Computed values

At the DFT-HSE06 level, CaSeBr in P21/c shows a calculated bandgap of 1.51 eV. According to DFT-r2SCAN, VO2F (vanadium dioxyfluoride) in Cc has a cell volume per atom of 12.2 Å³ per atom.